Task: estimate the r2SCAN+rVV10 result for a surface Hf atom (bonded to 4 O and 2 F, and to C of the adsorbate; 1.0 Å below the adsorbate-free surface's top heavy atom) beside intact adsorbed C2H4 on fluorinated monoclinic HfO2(001), with 7.6 bridging F per nm² (coverage 0.95 per nm²) (remark: one of several forms of this termination; the surface is metastable, as it has a lower form).
Answer: min. Hf-O bond distance 1.94 Å, distance from Hf to its farthest bonded O neighbor 2.22 Å, min. Hf-F bond distance 2.10 Å, distance from Hf to its farthest bonded F neighbor 2.15 Å and bond length between surface Hf and adsorbate C 2.90 Å